{"formula": "rhombohedral GaAl3SbAs3", "sg": "R3m, rhombohedral", "case": "uniaxial [1-100] strain of -1.2%", "xc": "r2SCAN", "remark": "without LO-TO splitting", "top zone-centre optical mode [cm-1]": 371}
{"formula": "tetragonal SrCaSb", "sg": "I4/mmm, tetragonal", "xc": "r2SCAN", "remark": "without LO-TO splitting", "top zone-centre optical mode [cm-1]": 215}
{"formula": "LiInGe2O6", "sg": "R3", "xc": "SevenNet-0 (machine-learned potential)", "remark": "without LO-TO splitting", "top zone-centre optical mode [cm-1]": 685}
{"formula": "hexagonal AgCuGa2O4", "sg": "P-6m2, hexagonal", "xc": "PBEsol+U", "remark": "without LO-TO splitting", "top zone-centre optical mode [cm-1]": 717}
{"formula": "Na2HgBi", "sg": "Cmcm", "case": "on the lattice of Na2AuBi", "xc": "SevenNet-0 (machine-learned potential)", "remark": "without LO-TO splitting", "top zone-centre optical mode [cm-1]": 151}
{"formula": "monoclinic Ca4PCl5", "sg": "C2/m, monoclinic", "case": "+2% strain along the [100] axis, no transverse cell relaxation", "xc": "PBEsol", "remark": "without LO-TO splitting", "top zone-centre optical mode [cm-1]": 291}
{"formula": "tetragonal Nb2Pt", "sg": "I4/mcm, tetragonal", "case": "biaxially strained by -0.8% in the (001) plane", "xc": "PET-MAD-S 1.6 (machine-learned potential)", "remark": "without LO-TO splitting", "top zone-centre optical mode [cm-1]": 263}
{"formula": "tetragonal CuGaSnSe4", "sg": "I-4, tetragonal", "xc": "PET-OMat-S (machine-learned potential)", "remark": "without LO-TO splitting", "top zone-centre optical mode [cm-1]": 227}
{"formula": "cubic titanium(IV) oxide (TiO2)", "sg": "Fd-3m, cubic", "xc": "HSE06", "remark": "without LO-TO splitting", "top zone-centre optical mode [cm-1]": 668, "experiment": "TiO2 (rutile, P42/mnm): highest zone-centre phonon = 826 cm⁻¹ (B2g, highest Raman-active mode)"}
{"formula": "monoclinic Sn3SiGe4", "sg": "Cm, monoclinic", "case": "uniaxial [001] strain of +3%", "xc": "PET-OMat-S (machine-learned potential)", "remark": "without LO-TO splitting", "top zone-centre optical mode [cm-1]": 318}
{"formula": "monoclinic CsBeBrCl2", "sg": "Cc, monoclinic", "case": "uniaxial [100] strain of +2.4%", "xc": "r2SCAN", "remark": "without LO-TO splitting", "top zone-centre optical mode [cm-1]": 593}
{"formula": "SrGaPO", "sg": "P3m1", "xc": "r2SCAN", "remark": "without LO-TO splitting", "top zone-centre optical mode [cm-1]": 572}
{"formula": "tetragonal RbNa2H2F", "sg": "I4/mmm, tetragonal", "xc": "PBEsol", "remark": "without LO-TO splitting", "top zone-centre optical mode [cm-1]": 930}
{"formula": "hexagonal CaSc3", "sg": "P-6m2, hexagonal", "xc": "AM05", "remark": "without LO-TO splitting", "top zone-centre optical mode [cm-1]": 234}
{"formula": "rhombohedral KB2NbO6", "sg": "R-3, rhombohedral", "xc": "r2SCAN+D3(BJ)-ATM", "remark": "without LO-TO splitting", "top zone-centre optical mode [cm-1]": 1229}
{"formula": "orthorhombic AgCuHfSe3", "sg": "Cmcm, orthorhombic", "xc": "PET-OMat-S (machine-learned potential)", "remark": "without LO-TO splitting", "top zone-centre optical mode [cm-1]": 202}
{"formula": "VF3", "sg": "Pm-3m", "xc": "r2SCAN", "remark": "without LO-TO splitting", "top zone-centre optical mode [cm-1]": 545}
{"formula": "monoclinic TeSe2", "sg": "C2, monoclinic", "xc": "PET-OMat-S+D3(BJ) (machine-learned potential)", "remark": "doubtful: it relaxed to a cell whose proportions differ from the given one's by over 8%; without LO-TO splitting", "top zone-centre optical mode [cm-1]": 183}
{"formula": "cubic LiMoOsGa", "sg": "F-43m, cubic", "xc": "HSE06", "remark": "without LO-TO splitting", "top zone-centre optical mode [cm-1]": 457}
{"formula": "orthorhombic Ta3InC", "sg": "Cmcm, orthorhombic", "xc": "PET-OMAD-S (machine-learned potential)", "remark": "without LO-TO splitting", "top zone-centre optical mode [cm-1]": 743}
{"formula": "MAX-phase Mo2GaC", "case": "biaxially strained by -1% in the (0001) plane", "xc": "MACE-MPA-0 (machine-learned potential)", "remark": "without LO-TO splitting", "top zone-centre optical mode [cm-1]": 430}
{"formula": "GeClBr", "sg": "Pnma", "xc": "rVV10", "remark": "without LO-TO splitting", "top zone-centre optical mode [cm-1]": 263}
{"formula": "orthorhombic RbBa2TaO5", "sg": "Immm, orthorhombic", "case": "biaxially strained by +1.6% in the (010) plane", "xc": "PBEsol", "remark": "without LO-TO splitting", "top zone-centre optical mode [cm-1]": 662}
{"formula": "orthorhombic Sn2Ge4SiC", "sg": "Fmm2, orthorhombic", "case": "uniaxial [001] strain of +0.8%", "xc": "r2SCAN", "remark": "without LO-TO splitting", "top zone-centre optical mode [cm-1]": 549}
{"formula": "CaFe2Al3", "sg": "P4/mmm", "case": "+3.38% shear strain between [110] and [001]", "xc": "MACE-MPA-0 (machine-learned potential)", "remark": "without LO-TO splitting", "top zone-centre optical mode [cm-1]": 285}
{"formula": "monoclinic InGa3N3As", "sg": "Cm, monoclinic", "xc": "PBEsol", "remark": "without LO-TO splitting", "top zone-centre optical mode [cm-1]": 601}
{"formula": "Mo2TiTe6", "sg": "R-3", "case": "on the lattice of Hf2TiTe6", "xc": "rVV10", "remark": "without LO-TO splitting", "top zone-centre optical mode [cm-1]": 209}
{"formula": "monoclinic Li2HgSiS3Te", "sg": "Cm, monoclinic", "xc": "MACE-MPA-0 (machine-learned potential)", "remark": "without LO-TO splitting", "top zone-centre optical mode [cm-1]": 478}
{"formula": "Ge7C3", "sg": "Imm2", "xc": "PBEsol", "remark": "without LO-TO splitting", "top zone-centre optical mode [cm-1]": 598}
{"formula": "NaMnSe2", "sg": "I-4m2", "xc": "HSE06", "remark": "without LO-TO splitting", "top zone-centre optical mode [cm-1]": 258}
{"formula": "V2CuGa", "sg": "Pmmm", "xc": "PET-MAD-S 1.6 (machine-learned potential)", "remark": "without LO-TO splitting", "top zone-centre optical mode [cm-1]": 300}
{"formula": "rhombohedral cuprous hexafluoroantimonate (CuSbF6)", "sg": "R-3, rhombohedral", "xc": "PBEsol", "remark": "without LO-TO splitting", "top zone-centre optical mode [cm-1]": 484}